First-principles data

We ran GGA-PBE on Cd2ZnSeTe2 (Imm2) (+3% biaxial strain in the (100) plane) and found that its elastic strain energy is 12.50 meV atom⁻¹ and its avg. in-plane stress (+ = tension) is 2.068 GPa.
When Ti4CN3 (C2/m) (under uniaxial strain of +1.6% in the [100] direction, other dimensions fixed) is calculated with GFN1-xTB (tight binding), the elastic strain energy is 3.540 meV atom⁻¹ and the tension-positive uniaxial stress is 6.061 GPa.
We ran DFT-LDA on a two-dimensional structure of molybdenum disulfide (uniaxial strain of +1.6% in the sheet plane, transverse to the shortest primitive vector, no Poisson relaxation) and found that its elastic strain energy is 2.903 meV atom⁻¹ and its uniaxial stress (tension positive) is 2.141 N/m.
We ran PET-MAD-S 1.6 (machine-learned potential) on MgCd4O5 (P63mc) (+1.2% shear strain between [11-20] and [0001]) and found that its elastic strain energy is 0.117 meV atom⁻¹ and its stress in shear is 0.203 GPa.
When Fe2GeS2Se (Pc) (-2.4% uniaxial deformation along [001]) is calculated with PET-OMAD-S (machine-learned potential), the elastic strain energy is 6.466 meV atom⁻¹ and the tension-positive uniaxial stress is -6.245 GPa.
We ran PET-OMat-S (machine-learned potential) on TiHf2NbC4 (C2/m) (biaxial ε_∥ = -0.8%, (100) plane) and found that its elastic strain energy is 2.337 meV atom⁻¹ and its avg. in-plane stress (+ = tension) is -4.088 GPa.
When tausonite (strontium titanate) (under uniaxial strain of +1.6% in the [110] direction, other dimensions fixed) is calculated with DFT-LDA, the elastic strain energy is 3.332 meV atom⁻¹ and the tension-positive uniaxial stress is 5.778 GPa.
When ZrTaNb2N4 (Pmm2) (biaxial ε_∥ = -3%, (001) plane) is calculated with PET-MAD-S 1.6 (machine-learned potential), the elastic strain energy is 35.63 meV atom⁻¹ and the avg. in-plane stress (+ = tension) is -18.25 GPa.
We ran PET-OMat-S (machine-learned potential) on FeCo2NiB4 (Pm) (biaxial ε_∥ = -1%, (010) plane) and found that its elastic strain energy is 1.824 meV atom⁻¹ and its avg. in-plane stress (+ = tension) is -3.743 GPa.
We ran GGA-PBEsol on a two-dimensional structure of HfSnSeS3 (+2% uniaxial strain along the shortest lattice vector) and found that its elastic strain energy is 2.673 meV atom⁻¹ and its uniaxial stress (tension positive) is 0.994 N/m.
When Pb2HfTiO6 (Pmm2) (+2.4% biaxial strain in the (001) plane, other dimensions held) is calculated with GGA-PBEsol, the elastic strain energy is 14.76 meV atom⁻¹ and the avg. in-plane stress (+ = tension) is 7.271 GPa.
When InSe (R3m) (-0.75% biaxial strain in the (0001) plane) is calculated with PBE+D3(BJ), the elastic strain energy is 0.973 meV atom⁻¹ and the avg. in-plane stress (+ = tension) is -0.576 GPa.
We ran rigid-ion Morse (force field) on rutile-type zirconia (biaxial ε_∥ = +1.2%, (100) plane) and found that its elastic strain energy is 3.576 meV atom⁻¹ and its avg. in-plane stress (+ = tension) is 3.715 GPa.
When Li3VO4 (Pnma) (-1.5% uniaxial strain along [001]) is calculated with PET-OMAD-S+D3(BJ) (machine-learned potential), the elastic strain energy is 0.277 meV atom⁻¹ and the tension-positive uniaxial stress is -0.609 GPa.
When Cd3SSeTe (P3m1) (+3% (0001) biaxial strain, out-of-plane dimension fixed) is calculated with r²SCAN, the elastic strain energy is 16.02 meV atom⁻¹ and the avg. in-plane stress (+ = tension) is 2.964 GPa.
We ran SevenNet-0 (machine-learned potential) on MnBiS2Cl (C2/m) (+2% biaxial strain in the (001) plane) and found that its elastic strain energy is 3.846 meV atom⁻¹ and its avg. in-plane stress (+ = tension) is 1.300 GPa.
When rock-salt barium selenide (biaxial ε_∥ = -0.75%, (001) plane) is calculated with PBE+D3(BJ), the elastic strain energy is 1.309 meV atom⁻¹ and the avg. in-plane stress (+ = tension) is -0.799 GPa.
When La4ZrSi2O12 (R-3) (-2.4% (0001) biaxial strain, out-of-plane dimension fixed) is calculated with SevenNet-l3i5+D3(BJ) (machine-learned potential), the elastic strain energy is 17.26 meV atom⁻¹ and the avg. in-plane stress (+ = tension) is -10.38 GPa.
When Mg3SeTe2 (Imm2) (biaxial ε_∥ = +2.25%, (010) plane) is calculated with r²SCAN, the elastic strain energy is 6.787 meV atom⁻¹ and the avg. in-plane stress (+ = tension) is 1.566 GPa.
When LuYNi4Si4 (C2/m) (+1.5% (001) biaxial strain, out-of-plane dimension fixed) is calculated with SevenNet-l3i5 (machine-learned potential), the elastic strain energy is 6.414 meV atom⁻¹ and the avg. in-plane stress (+ = tension) is 4.466 GPa.
We ran SCAN on ordered PbS0.5Se0.5 (P4/mmm) (biaxial ε_∥ = -1.2%, (001) plane) and found that its elastic strain energy is 4.132 meV atom⁻¹ and its avg. in-plane stress (+ = tension) is -1.880 GPa.
When Cs4PbCl6 (R-3c) (-0.8% biaxial strain in the (11-20) plane) is calculated with PET-OMAD-S (machine-learned potential), the elastic strain energy is 0.383 meV atom⁻¹ and the avg. in-plane stress (+ = tension) is -0.207 GPa.
When Si2GeP4 (P2_1/m) (+1.5% uniaxial deformation along [001]) is calculated with GGA-PBE, the elastic strain energy is 0.991 meV atom⁻¹ and the tension-positive uniaxial stress is 0.937 GPa.
When Bi3Te2Se (P3m1) (-2.4% (0001) biaxial strain, out-of-plane dimension fixed) is calculated with GFN1-xTB (tight binding), the elastic strain energy is 15.37 meV atom⁻¹ and the avg. in-plane stress (+ = tension) is -3.776 GPa.